Relaxed structures from a DFT study of an ordered monolayer of the sulfonic acid C4H10O3S (R-SO3H → RSO3* + H*, R = butyl, H* on a surface anion) on bare GaN(10-10)

They can include metastable forms, forms that only their symmetry keeps from distorting, and reference structures, such as a clean host or a free molecule. Many lattices were held, and may come from another functional. Learned potentials proposed many of the starting structures, and made any amorphous part.

A slab (8 C, 24 Ga, 20 H, 24 N, 6 O and 2 S atoms), relaxed in rev-vdW-DF2 with the first 24 atoms held:
84
Lattice="-8.053 1.5158 0 -0.3234 -6.0632 0 0 0 36" pbc="T T F"
N -2.652 -5.104 1
N -7.912 -2.072 1
N -5.12 -0.557 1
Ga -7.057 -3.647 1.248
Ga -4.265 -2.131 1.248
Ga -1.473 -0.616 1.248
Ga -1.551 -3.802 1.797
Ga -6.812 -0.77 1.797
Ga -4.02 0.746 1.797
N -5.271 -3.609 1.881
N -2.479 -2.093 1.881
N -7.74 0.939 1.881
N -1.259 -4.341 3.729
N -6.519 -1.309 3.729
N -3.727 0.207 3.729
Ga -0.334 -6.043 3.779
Ga -5.595 -3.012 3.779
Ga -2.803 -1.496 3.779
Ga -2.953 -4.549 4.622
N -6.677 -4.348 4.649
N -3.885 -2.832 4.649
Ga -8.214 -1.517 4.622
N -1.093 -1.316 4.649
Ga -5.422 -0.001 4.622
N -2.652 -5.097 6.488
Ga -6.983 -3.783 6.512
Ga -4.189 -2.272 6.52
N -7.916 -2.067 6.503
Ga -1.4 -0.751 6.511
N -5.127 -0.557 6.491
Ga -4.357 -5.296 7.404
Ga -1.568 -3.78 7.419
N -5.3 -3.583 7.438
N -2.48 -2.061 7.43
Ga -6.813 -0.763 7.431
N -7.749 0.956 7.446
N -3.722 0.201 9.242
Ga -0.329 -6.05 9.282
N -1.258 -4.357 9.289
Ga -5.525 -3.013 9.333
Ga -2.846 -1.535 9.311
N -6.512 -1.316 9.324
Ga -3.013 -4.464 10.123
N -6.667 -4.372 10.185
Ga -0.181 -3.025 10.166
N -3.876 -2.824 10.195
N -1.09 -1.328 10.167
Ga -5.393 0.004 10.166
H -1.233 -1.025 11.143
H -6.837 -4.087 11.163
O -2.906 -5.373 11.912
O -8.06 -2.25 11.912
O -4.836 -0.322 12.009
S -3.815 0.504 12.77
O -7.685 -0.055 12.963
S -8.093 -1.431 13.23
O -4.68 -4.328 13.287
H -5.911 -2.211 13.568
H -3.052 -1.543 13.651
O -1.318 -3.118 13.895
H -7.149 -3.358 14.133
C -3.307 -0.566 14.093
C -6.838 -2.3 14.156
H -1.236 -0.015 14.282
H -4.222 -0.667 14.7
C -2.153 0.04 14.892
H -2.67 -4.955 15.086
C -6.687 -1.784 15.581
H -6.372 -0.723 15.563
H -4.699 -2.615 15.854
H -1.817 -1.779 16.015
H -7.667 -1.811 16.09
C -1.941 -0.7 16.216
H -7.862 1.227 16.349
H -6.003 -3.673 16.379
C -5.674 -2.617 16.373
H -2.843 -0.591 16.847
C -0.718 -0.164 16.96
H -1.153 -5.152 17.18
C -5.512 -2.116 17.808
H -5.185 -1.063 17.825
H -0.557 -0.69 17.915
H -4.766 -2.708 18.36
H -6.466 -2.173 18.357

A slab (8 C, 24 Ga, 20 H, 24 N, 6 O and 2 S atoms), relaxed in rev-vdW-DF2 with the first 24 atoms held:
84
Lattice="8.3763 4.5474 0 -2.4687 4.5474 0 0 0 36" pbc="T T F"
N 0.464 2.475 1
N 3.256 3.991 1
N 6.048 5.507 1
Ga 1.319 0.9 1.248
Ga 4.111 2.416 1.248
Ga 6.903 3.932 1.248
Ga -1.228 2.262 1.797
Ga 1.564 3.777 1.797
Ga 4.356 5.293 1.797
N -2.155 3.97 1.881
N 0.637 5.486 1.881
N 3.429 7.002 1.881
N -0.935 1.723 3.729
N 1.857 3.239 3.729
N 4.649 4.754 3.729
Ga -0.011 0.02 3.779
Ga 2.781 1.536 3.779
Ga 5.573 3.052 3.779
Ga 0.163 3.03 4.622
Ga 2.955 4.546 4.622
N -0.769 4.747 4.649
Ga 5.747 6.062 4.622
N 2.023 6.263 4.649
N 4.815 7.778 4.649
Ga 1.387 0.763 6.507
Ga 4.189 2.284 6.511
N 0.468 2.483 6.491
Ga 6.976 3.789 6.519
N 3.255 4 6.507
N 6.04 5.505 6.492
Ga 1.557 3.793 7.418
N -2.157 3.998 7.424
Ga 4.351 5.318 7.443
N 0.621 5.509 7.439
Ga 7.136 6.824 7.401
N 3.401 7.024 7.437
N -0.924 1.703 9.241
Ga 2.781 1.524 9.273
Ga 5.64 3.071 9.325
N 1.861 3.234 9.311
N 4.662 4.756 9.323
Ga 5.85 9.055 9.309
Ga 0.136 3.02 10.131
Ga 2.955 4.576 10.182
N -0.758 4.72 10.165
Ga 5.733 6.162 10.153
N 2.02 6.267 10.155
N 4.814 7.773 10.189
H 1.801 6.525 11.131
H -0.889 4.985 11.154
O 0.286 2.27 11.915
O 3.305 4.079 11.999
O 6.367 5.87 12.049
S -0.66 1.375 12.706
O 1.168 5.081 12.72
H 3.38 6.821 12.842
O 8.315 4.632 12.944
S 2.482 4.654 13.191
C 3.414 6.101 13.681
H 4.456 5.758 13.783
H -0.91 3.308 13.983
C -0.901 2.24 14.251
O 2.524 3.712 14.286
H 5.959 4.143 14.469
H 6.466 6.508 14.593
H 1.172 1.952 14.791
H 4.25 2.357 14.841
C 2.855 6.699 14.97
C 0.181 1.886 15.267
C 6.044 3.452 15.327
H 4.658 7.809 15.449
H 0.043 0.844 15.606
H 2.96 5.967 15.79
H 0.273 3.877 16.086
C 0.141 2.846 16.458
H 4.407 4.32 16.468
C 5.481 4.103 16.589
H 5.998 5.048 16.826
H -0.855 2.806 16.941
H 2.227 2.589 17.01
C 1.232 2.524 17.479
H 5.588 3.437 17.46
H 1.114 1.503 17.88
H 1.206 3.223 18.328

A slab (8 C, 24 Ga, 20 H, 24 N, 6 O and 2 S atoms), relaxed in rev-vdW-DF2 with the first 24 atoms held:
84
Lattice="-8.053 1.5158 0 -0.3234 -6.0632 0 0 0 36" pbc="T T F"
N -2.652 -5.104 1
N -7.912 -2.072 1
N -5.12 -0.557 1
Ga -7.057 -3.647 1.248
Ga -4.265 -2.131 1.248
Ga -1.473 -0.616 1.248
Ga -1.551 -3.802 1.797
Ga -6.812 -0.77 1.797
Ga -4.02 0.746 1.797
N -5.271 -3.609 1.881
N -2.479 -2.093 1.881
N -7.74 0.939 1.881
N -1.259 -4.341 3.729
N -6.519 -1.309 3.729
N -3.727 0.207 3.729
Ga -0.334 -6.043 3.779
Ga -5.595 -3.012 3.779
Ga -2.803 -1.496 3.779
Ga -2.953 -4.549 4.622
N -6.677 -4.348 4.649
N -3.885 -2.832 4.649
Ga -8.214 -1.517 4.622
N -1.093 -1.316 4.649
Ga -5.422 -0.001 4.622
N -2.652 -5.099 6.507
Ga -6.983 -3.786 6.515
Ga -4.191 -2.268 6.508
N -7.924 -2.072 6.496
Ga -1.396 -0.751 6.512
N -5.12 -0.551 6.49
Ga -4.359 -5.295 7.418
Ga -1.554 -3.795 7.446
N -5.275 -3.58 7.419
N -2.486 -2.076 7.438
Ga -6.829 -0.747 7.403
N -7.765 0.97 7.435
N -6.515 -1.325 9.237
Ga -8.311 -4.529 9.335
Ga -5.634 -3.061 9.297
Ga -2.8 -1.494 9.267
N -3.724 0.197 9.291
N -1.25 -4.351 9.364
N -3.878 -2.836 10.128
N -1.088 -1.34 10.148
Ga -5.479 0.072 10.12
Ga -2.985 -4.534 10.186
N -6.661 -4.346 10.206
Ga -8.173 -1.496 10.175
H -4.068 -2.547 11.099
H -1.161 -1.022 11.131
O -5.294 -0.973 11.816
O -3.27 -4.843 12.061
O -7.719 -1.407 12.094
O -1.067 -5.773 12.573
S -6.382 -1.326 12.805
S -2.38 -5.482 13.142
H -6.647 0.96 13.239
O -6.076 -2.518 13.55
H -1.911 -3.272 13.775
O -2.755 -0.535 13.755
C -6.441 0.086 13.882
H -5.398 0.144 14.243
C -2.199 -4.169 14.348
H -4.297 -3.683 14.511
H -0.416 -1.522 14.619
H -1.341 -4.476 14.969
C -7.443 -0.041 15.023
C -3.459 -3.945 15.178
H -7.546 -4.004 15.482
H -7.319 -1.013 15.534
H -3.725 -4.885 15.695
H -2.964 -1.905 15.668
C -7.239 1.098 16.028
C -3.259 -2.822 16.202
H -5.362 -2.285 16.352
H -6.237 1 16.485
H -1.263 -0.281 16.684
H -2.423 -3.084 16.878
C -4.525 -2.555 17.017
C -0.256 -0.397 17.118
H -4.83 -3.444 17.593
H -4.375 -1.729 17.731
H -0.254 -1.336 17.694
H -0.417 -5.632 17.825

A slab (8 C, 24 Ga, 20 H, 24 N, 6 O and 2 S atoms), relaxed in rev-vdW-DF2 with the first 24 atoms held:
84
Lattice="-8.053 1.5158 0 -0.3234 -6.0632 0 0 0 36" pbc="T T F"
N -2.652 -5.104 1
N -7.912 -2.072 1
N -5.12 -0.557 1
Ga -7.057 -3.647 1.248
Ga -4.265 -2.131 1.248
Ga -1.473 -0.616 1.248
Ga -1.551 -3.802 1.797
Ga -6.812 -0.77 1.797
Ga -4.02 0.746 1.797
N -5.271 -3.609 1.881
N -2.479 -2.093 1.881
N -7.74 0.939 1.881
N -1.259 -4.341 3.729
N -6.519 -1.309 3.729
N -3.727 0.207 3.729
Ga -0.334 -6.043 3.779
Ga -5.595 -3.012 3.779
Ga -2.803 -1.496 3.779
Ga -2.953 -4.549 4.622
N -6.677 -4.348 4.649
N -3.885 -2.832 4.649
Ga -8.214 -1.517 4.622
N -1.093 -1.316 4.649
Ga -5.422 -0.001 4.622
N -2.656 -5.102 6.492
Ga -6.987 -3.784 6.51
Ga -4.191 -2.267 6.513
N -7.911 -2.065 6.488
Ga -1.397 -0.756 6.519
N -5.123 -0.551 6.504
Ga -1.562 -3.779 7.404
N -5.283 -3.591 7.441
N -2.506 -2.067 7.438
Ga -6.828 -0.749 7.422
Ga -4.021 0.756 7.429
N -7.744 0.968 7.433
N -1.246 -4.347 9.243
Ga -5.601 -3.026 9.278
Ga -2.737 -1.489 9.33
N -6.523 -1.327 9.294
Ga -0.054 -0.027 9.317
N -3.713 0.21 9.321
Ga -0.227 -2.947 10.127
Ga -2.921 -4.521 10.153
N -6.676 -4.374 10.165
N -3.884 -2.847 10.164
N -1.095 -1.306 10.215
Ga -5.432 -0.003 10.171
H -6.795 -4.076 11.146
H -4.062 -2.569 11.142
O -8.102 -2.281 11.932
O -5.197 -0.774 11.91
O -2.379 -4.649 12.014
O -5.203 -4.556 12.741
S -1.142 -4.362 12.818
S -4.868 0.104 13.149
H -1.775 -2.148 13.336
O -0.676 -5.503 13.561
H -7.156 0.087 13.625
O -3.682 -0.407 13.8
C -1.587 -3.052 13.942
C -6.267 -0.171 14.221
H -3.702 -3.307 14.277
H -6.265 -1.253 14.443
H -0.663 -2.9 14.523
C -2.766 -3.41 14.849
H -6.415 -4.308 15.15
H -2.698 -4.467 15.16
C -6.167 0.701 15.47
H -2.707 -1.451 15.762
H -0.246 -0.802 15.784
H -5.242 0.458 16.023
C -2.792 -2.502 16.084
H -4.958 -2.426 16.302
C -7.386 0.539 16.379
H -1.91 -2.72 16.714
H -7.437 -0.502 16.75
C -4.069 -2.679 16.904
H -4.187 -3.72 17.247
H -7.676 -3.509 17.203
C -7.684 -4.553 17.559
H -4.069 -2.029 17.793
H -6.786 -4.7 18.182
H -0.191 -0.134 18.204

A slab (4 C, 16 Ga, 10 H, 16 N, 3 O and 1 S atoms), relaxed in rev-vdW-DF2 with the first 16 atoms held:
50
Lattice="0.3234 6.0632 0 -5.2608 3.0316 0 0 0 36" pbc="T T F"
N -4.797 5.507 1
N -2.005 7.022 1
Ga -3.942 3.932 1.248
Ga -1.15 5.448 1.248
Ga -1.228 2.262 1.797
Ga -3.697 6.809 1.797
N -2.155 3.97 1.881
N -4.624 8.518 1.881
N -0.935 1.723 3.729
N -3.404 6.27 3.729
Ga -0.011 0.02 3.779
Ga -2.48 4.567 3.779
N -3.561 3.231 4.649
N -0.769 4.747 4.649
Ga -5.098 6.062 4.622
Ga -2.306 7.578 4.622
Ga -3.869 3.798 6.513
Ga -1.074 5.306 6.515
N -4.805 5.511 6.497
N -2 7.027 6.496
Ga -1.235 2.276 7.433
N -2.172 3.985 7.43
Ga -3.708 6.835 7.399
N -4.636 8.554 7.437
N -3.399 6.257 9.241
N -0.926 1.714 9.343
Ga -2.419 4.571 9.299
Ga 0.273 6.033 9.324
Ga 0.138 3.135 10.127
N -3.551 3.219 10.141
Ga -2.339 7.574 10.131
N -0.782 4.754 10.229
H -3.71 3.503 11.118
O -4.374 5.55 11.915
O -2.511 7.19 12.047
H -1.65 4.707 12.524
S -3.386 6.233 12.833
C -2.291 4.936 13.398
H -0.237 0.274 13.524
H -2.951 4.079 13.616
O -4.006 6.895 13.952
H -1.428 1.39 14.202
C -0.533 6.534 14.418
C -1.49 5.357 14.632
H -0.906 4.47 14.929
H -4.601 4.627 15.516
H -2.186 5.583 15.458
C 0.034 0.698 15.639
H -4.568 2.863 15.812
H -0.574 0.846 16.547

A slab (4 C, 16 Ga, 10 H, 16 N, 3 O and 1 S atoms), relaxed in rev-vdW-DF2 with the first 16 atoms held:
50
Lattice="0.3234 6.0632 0 -5.2608 3.0316 0 0 0 36" pbc="T T F"
N -4.797 5.507 1
N -2.005 7.022 1
Ga -3.942 3.932 1.248
Ga -1.15 5.448 1.248
Ga -1.228 2.262 1.797
Ga -3.697 6.809 1.797
N -2.155 3.97 1.881
N -4.624 8.518 1.881
N -0.935 1.723 3.729
N -3.404 6.27 3.729
Ga -0.011 0.02 3.779
Ga -2.48 4.567 3.779
N -3.561 3.231 4.649
N -0.769 4.747 4.649
Ga -5.098 6.062 4.622
Ga -2.306 7.578 4.622
Ga -3.864 3.788 6.517
Ga -1.076 5.315 6.513
N -4.793 5.508 6.493
N -2.015 7.027 6.498
Ga -1.239 2.286 7.399
N -2.164 4.007 7.436
Ga -3.71 6.821 7.43
N -4.641 8.533 7.433
N -0.932 1.707 9.242
Ga -5.208 3.055 9.307
Ga -2.516 4.517 9.322
N -3.409 6.251 9.34
Ga -2.667 1.609 10.105
Ga 0.121 3.021 10.146
N -3.565 3.236 10.222
N -0.758 4.736 10.154
H -0.903 5.049 11.124
O -1.63 7.043 11.896
O -0.045 2.571 12.065
H -2.636 3.542 12.669
S -1.091 1.795 12.836
C -2.21 2.999 13.534
O -0.497 0.978 13.859
H -3.021 2.388 13.968
H -0.715 4.455 14.139
H -2.897 5.59 14.285
C -1.569 3.911 14.576
C -2.601 4.914 15.109
H -1.178 3.296 15.406
H -3.52 4.375 15.398
H -1.16 6.269 16.027
C -2.076 5.722 16.295
H -2.824 6.455 16.636
H -1.844 5.063 17.148

A slab (4 C, 16 Ga, 10 H, 16 N, 3 O and 1 S atoms), relaxed in rev-vdW-DF2 with the first 16 atoms held:
50
Lattice="0.3234 6.0632 0 -5.2608 3.0316 0 0 0 36" pbc="T T F"
N -4.797 5.507 1
N -2.005 7.022 1
Ga -3.942 3.932 1.248
Ga -1.15 5.448 1.248
Ga -1.228 2.262 1.797
Ga -3.697 6.809 1.797
N -2.155 3.97 1.881
N -4.624 8.518 1.881
N -0.935 1.723 3.729
N -3.404 6.27 3.729
Ga -0.011 0.02 3.779
Ga -2.48 4.567 3.779
N -3.561 3.231 4.649
N -0.769 4.747 4.649
Ga -5.098 6.062 4.622
Ga -2.306 7.578 4.622
Ga -3.871 3.798 6.511
Ga -1.072 5.306 6.518
N -4.797 5.518 6.495
N -2.01 7.022 6.493
Ga -1.243 2.288 7.398
N -2.183 3.999 7.436
Ga -3.703 6.827 7.428
N -4.627 8.543 7.432
N -0.92 1.716 9.241
Ga -2.424 4.573 9.324
Ga 0.275 6.036 9.306
N -3.395 6.263 9.335
Ga -2.601 1.539 10.13
Ga 0.093 3.128 10.103
N -3.558 3.212 10.163
N -0.779 4.764 10.217
H -3.734 3.496 11.138
O -5.035 5.273 11.916
O -2.1 1.341 12.03
S -0.887 1.77 12.82
H -1.698 3.965 12.99
O -0.426 0.744 13.719
C -1.442 3.196 13.741
H -2.367 2.855 14.239
H -4.853 7.241 14.191
C -0.395 3.685 14.738
H 0.058 2.819 15.252
H -1.559 5.432 15.257
C -1.015 4.626 15.776
H -4.819 2.793 16.107
H -1.759 4.065 16.373
C 0.047 5.23 16.693
H -4.656 7.474 17.227
H -0.403 5.893 17.448

A slab (8 C, 40 Ga, 20 H, 40 N, 6 O and 2 S atoms), relaxed in rev-vdW-DF2 with the first 40 atoms held:
116
Lattice="-13.6372 -1.5158 0 -0.3234 -6.0632 0 0 0 36" pbc="T T F"
N -5.444 -6.62 1
N -13.497 -5.104 1
N -2.652 -5.104 1
N -10.705 -3.588 1
N -7.912 -2.072 1
Ga -12.642 -6.679 1.248
Ga -9.85 -5.163 1.248
Ga -7.057 -3.647 1.248
Ga -4.265 -2.131 1.248
Ga -1.473 -0.616 1.248
Ga -4.343 -5.317 1.797
Ga -12.396 -3.802 1.797
Ga -1.551 -3.802 1.797
Ga -9.604 -2.286 1.797
Ga -6.812 -0.77 1.797
N -10.855 -6.64 1.881
N -8.063 -5.125 1.881
N -5.271 -3.609 1.881
N -13.324 -2.093 1.881
N -2.479 -2.093 1.881
N -4.051 -5.856 3.729
N -12.104 -4.341 3.729
N -1.259 -4.341 3.729
N -9.312 -2.825 3.729
N -6.519 -1.309 3.729
Ga -11.179 -6.043 3.779
Ga -0.334 -6.043 3.779
Ga -8.387 -4.527 3.779
Ga -5.595 -3.012 3.779
Ga -2.803 -1.496 3.779
N -12.261 -7.38 4.649
Ga -5.745 -6.065 4.622
N -9.469 -5.864 4.649
Ga -2.953 -4.549 4.622
N -6.677 -4.348 4.649
Ga -11.006 -3.033 4.622
Ga -0.161 -3.033 4.622
N -3.885 -2.832 4.649
Ga -8.214 -1.517 4.622
N -1.093 -1.316 4.649
Ga -12.567 -6.823 6.519
N -5.441 -6.61 6.498
Ga -9.775 -5.294 6.513
N -13.499 -5.106 6.49
N -2.665 -5.106 6.496
Ga -6.974 -3.793 6.518
N -10.709 -3.581 6.507
Ga -4.192 -2.268 6.513
N -7.908 -2.074 6.491
Ga -1.4 -0.755 6.519
Ga -7.141 -6.811 7.401
N -10.856 -6.608 7.439
Ga -4.35 -5.305 7.443
N -8.085 -5.1 7.441
Ga -12.429 -3.78 7.402
Ga -1.57 -3.785 7.404
N -5.274 -3.586 7.44
Ga -9.604 -2.257 7.398
N -13.337 -2.067 7.422
N -2.507 -2.068 7.434
N -1.254 -4.352 9.243
N -6.507 -1.322 9.246
Ga -11.221 -6.081 9.318
Ga -8.312 -4.527 9.323
N -12.114 -4.368 9.31
Ga -5.619 -3.064 9.315
N -9.288 -2.836 9.314
Ga -2.737 -1.494 9.322
Ga -0.008 -0.011 9.346
N -4.051 -5.872 9.357
Ga -11.094 -2.895 9.933
Ga -5.819 -5.989 10.143
Ga -0.251 -2.949 10.113
Ga -8.191 -1.487 10.123
N -12.268 -7.374 10.195
N -9.468 -5.867 10.162
Ga -2.918 -4.542 10.16
N -6.675 -4.336 10.236
N -3.871 -2.858 10.166
N -1.095 -1.297 10.201
H -4.022 -2.551 11.138
H -9.595 -5.623 11.154
O -13.801 -5.235 11.95
O -5.456 -0.895 11.947
O -7.831 -1.648 12.028
O -2.447 -4.708 12.065
H -0.101 -0.478 12.256
H -11.922 -3.723 12.434
H -5.915 -3.55 12.615
H -10.357 -2.856 12.697
S -1.169 -4.406 12.83
S -6.589 -1.33 12.848
H -12.044 -6.835 13.2
C -0.454 -5.997 13.216
C -11.162 -3.44 13.182
C -6.118 -2.921 13.5
H -10.714 -4.376 13.556
C -12.728 -7.354 13.894
O -7.205 -6.457 13.901
H -0.871 -0.425 13.871
O -1.437 -3.667 14.036
H -7.047 -3.299 13.959
H -4.063 -2.456 14.054
H -4.252 -4.886 14.292
C -11.789 -2.634 14.323
C -4.98 -2.862 14.515
H -12.849 -6.711 14.783
H -12.556 -3.247 14.829
C -4.703 -4.261 15.083
H -11.009 -2.426 15.075
H -5.66 -4.744 15.344
H -5.265 -2.176 15.332
H -2.831 -3.743 16.074
C -3.793 -4.22 16.309
H -3.585 -5.237 16.679
H -4.267 -3.658 17.13

A slab (8 C, 40 Ga, 20 H, 40 N, 6 O and 2 S atoms), relaxed in rev-vdW-DF2 with the first 40 atoms held:
116
Lattice="-2.1454 10.6106 0 -8.053 1.5158 0 0 0 36" pbc="T T F"
N -2.328 0.959 1
N -7.589 3.991 1
N -4.797 5.507 1
N -2.005 7.022 1
N -7.266 10.054 1
Ga -6.734 2.416 1.248
Ga -3.942 3.932 1.248
Ga -1.15 5.448 1.248
Ga -6.411 8.479 1.248
Ga -3.619 9.995 1.248
Ga -1.228 2.262 1.797
Ga -6.489 5.293 1.797
Ga -3.697 6.809 1.797
Ga -8.957 9.841 1.797
Ga -6.165 11.357 1.797
N -4.948 2.455 1.881
N -2.155 3.97 1.881
N -7.416 7.002 1.881
N -4.624 8.518 1.881
N -9.885 11.549 1.881
N -0.935 1.723 3.729
N -6.196 4.754 3.729
N -3.404 6.27 3.729
N -8.665 9.302 3.729
N -5.873 10.818 3.729
Ga -0.011 0.02 3.779
Ga -5.272 3.052 3.779
Ga -2.48 4.567 3.779
Ga -7.74 7.599 3.779
Ga -4.948 9.115 3.779
Ga -2.63 1.514 4.622
N -6.354 1.715 4.649
N -3.561 3.231 4.649
Ga -7.89 4.546 4.622
Ga -5.098 6.062 4.622
N -8.822 6.263 4.649
Ga -2.306 7.578 4.622
N -6.03 7.778 4.649
N -3.238 9.294 4.649
Ga -7.567 10.609 4.622
N -2.348 0.96 6.498
Ga -6.649 2.271 6.523
Ga -3.872 3.782 6.52
N -7.593 3.986 6.488
Ga -1.075 5.311 6.508
N -4.795 5.514 6.507
N -2.003 7.028 6.49
Ga -6.329 8.344 6.52
Ga -3.555 9.863 6.512
N -7.253 10.063 6.503
Ga -1.249 2.278 7.396
N -4.963 2.485 7.448
N -2.164 4.003 7.419
Ga -6.505 5.295 7.402
Ga -3.696 6.844 7.403
N -7.428 7.016 7.426
Ga -8.96 9.867 7.398
N -9.914 11.564 7.418
Ga -4.033 0.775 7.463
N -4.633 8.554 7.463
N -0.948 1.702 9.239
N -8.642 9.297 9.248
Ga -8.009 1.544 9.284
Ga -2.528 4.495 9.296
N -6.198 4.724 9.307
N -3.372 6.261 9.309
Ga -7.689 7.607 9.288
Ga -5.243 3 9.4
Ga -4.98 9.088 9.358
N -5.865 10.811 9.382
Ga -5.162 6.173 9.955
Ga -7.928 4.533 10.107
N -8.818 6.25 10.114
Ga -2.267 7.594 10.133
Ga -7.65 10.711 10.148
Ga -2.659 1.632 10.169
N -6.388 1.733 10.2
N -3.565 3.254 10.234
N -6.035 7.763 10.219
N -3.213 9.265 10.187
H -8.998 6.492 11.098
H -3.358 9.591 11.153
O -1.866 1.07 11.96
O -8.045 4.222 12.021
O -1.706 7.063 11.954
O -7.759 10.052 12.057
H -7.242 7.348 12.219
H -7.347 1.594 12.389
S -0.841 1.75 12.844
S -8.629 9.113 12.836
H -5.108 2.507 12.9
H -5.863 4.06 13.249
C -7.602 7.705 13.198
C -7.798 1.952 13.334
H -5.123 6.552 13.303
H -5.865 8.928 13.577
C -5.53 3.118 13.718
H -8.255 6.955 13.675
H -2.557 10.278 13.757
O -1.399 2.42 13.986
C -6.414 8.107 14.072
O -9.132 9.684 14.056
C -6.725 2.387 14.335
H -3.601 3.946 14.319
C -5.474 6.919 14.289
H -6.035 6.083 14.744
H -3.687 8.099 14.706
H -6.369 1.458 14.812
C -4.454 3.41 14.761
H -6.772 8.491 15.042
H -7.185 2.994 15.135
H -4.06 2.477 15.194
C -4.275 7.285 15.159
H -3.597 6.429 15.29
H -4.857 4.021 15.587
H -4.6 7.617 16.158

A slab (8 C, 40 Ga, 20 H, 40 N, 6 O and 2 S atoms), relaxed in rev-vdW-DF2 with the first 40 atoms held:
116
Lattice="-13.6372 -1.5158 0 -0.3234 -6.0632 0 0 0 36" pbc="T T F"
N -5.444 -6.62 1
N -13.497 -5.104 1
N -2.652 -5.104 1
N -10.705 -3.588 1
N -7.912 -2.072 1
Ga -12.642 -6.679 1.248
Ga -9.85 -5.163 1.248
Ga -7.057 -3.647 1.248
Ga -4.265 -2.131 1.248
Ga -1.473 -0.616 1.248
Ga -4.343 -5.317 1.797
Ga -12.396 -3.802 1.797
Ga -1.551 -3.802 1.797
Ga -9.604 -2.286 1.797
Ga -6.812 -0.77 1.797
N -10.855 -6.64 1.881
N -8.063 -5.125 1.881
N -5.271 -3.609 1.881
N -13.324 -2.093 1.881
N -2.479 -2.093 1.881
N -4.051 -5.856 3.729
N -12.104 -4.341 3.729
N -1.259 -4.341 3.729
N -9.312 -2.825 3.729
N -6.519 -1.309 3.729
Ga -11.179 -6.043 3.779
Ga -0.334 -6.043 3.779
Ga -8.387 -4.527 3.779
Ga -5.595 -3.012 3.779
Ga -2.803 -1.496 3.779
N -12.261 -7.38 4.649
Ga -5.745 -6.065 4.622
N -9.469 -5.864 4.649
Ga -2.953 -4.549 4.622
N -6.677 -4.348 4.649
Ga -11.006 -3.033 4.622
Ga -0.161 -3.033 4.622
N -3.885 -2.832 4.649
Ga -8.214 -1.517 4.622
N -1.093 -1.316 4.649
Ga -12.567 -6.815 6.515
N -5.449 -6.611 6.51
Ga -9.777 -5.302 6.521
N -13.492 -5.093 6.497
N -2.648 -5.106 6.489
Ga -6.984 -3.792 6.519
N -10.714 -3.587 6.495
Ga -4.192 -2.262 6.511
N -7.914 -2.074 6.491
Ga -1.387 -0.761 6.517
Ga -7.17 -6.812 7.405
N -10.882 -6.614 7.436
Ga -4.342 -5.287 7.398
N -8.077 -5.099 7.427
Ga -12.399 -3.784 7.439
Ga -1.556 -3.78 7.398
N -5.272 -3.577 7.438
Ga -9.621 -2.267 7.41
N -13.328 -2.069 7.44
N -2.502 -2.069 7.434
N -1.246 -4.35 9.241
N -9.303 -2.834 9.249
Ga -11.115 -6.038 9.325
N -4.02 -5.866 9.319
N -12.093 -4.347 9.348
Ga -5.635 -3.053 9.314
Ga -2.726 -1.497 9.312
N -6.529 -1.341 9.315
Ga -0.039 -0.03 9.319
Ga -8.387 -4.559 9.352
Ga -5.828 -5.932 9.928
Ga -2.92 -4.518 10.133
Ga -0.22 -2.951 10.121
Ga -8.301 -1.435 10.133
N -9.472 -5.846 10.205
N -6.678 -4.351 10.19
Ga -10.972 -3.01 10.164
N -3.883 -2.837 10.161
N -11.932 -1.333 10.162
N -1.097 -1.309 10.229
H -12.414 -7.108 11.139
H -4.026 -2.579 11.148
O -13.789 -5.413 11.919
O -2.51 -4.674 12.04
O -8.194 -2.218 11.951
O -10.524 -3.082 12.076
H -8.756 -5.056 12.227
H -1.739 -1.866 12.658
H -6.748 -6.452 12.817
S -1.317 -4.167 12.841
S -9.228 -2.863 12.838
H -6.554 -3.966 12.922
C -8.619 -4.503 13.175
C -1.828 -2.579 13.5
H -4.526 -5.468 13.552
H -12.993 -2.824 13.603
C -7.171 -4.509 13.658
C -6.648 -5.942 13.794
H -2.89 -2.719 13.762
O -0.983 -5.075 13.9
H -9.322 -4.918 13.918
O -9.441 -2.126 14.055
H -12.683 -4.464 14.197
C -5.195 -5.986 14.26
H -4.515 -0.961 14.361
H -7.292 -6.514 14.485
C -13.141 -3.496 14.466
H -7.088 -3.984 14.626
C -1.002 -2.161 14.717
H -1.426 -1.199 15.054
H -5.076 -5.502 15.243
H -1.163 -2.893 15.528
H -11.367 -2.785 15.517
C -12.443 -2.916 15.695
H -12.863 -1.929 15.948
H -12.571 -3.575 16.57
